{"compound": "Mg3HgO4", "space_group": "Pm-3m", "method": "hybrid DFT (HSE06)", "remark": "or more", "min[E_CB2(k) − E_CB1(k)] for k near the CBM (HSE06) [eV]": 3}
{"compound": "CdIn4Sb4S", "space_group": "Imm2", "method": "r²SCAN+rVV10", "compression modulus [GPa]": 47}
{"compound": "LiMgAs", "space_group": "F-43m", "method": "G0W0 with spin-orbit coupling", "calculated band-gap energy [eV]": 2.5}
{"compound": "ScHf3Si4", "space_group": "Pm", "method": "DFT (r2SCAN)", "modulus of rigidity [GPa]": 89, "modulus of elasticity in tension [GPa]": 221}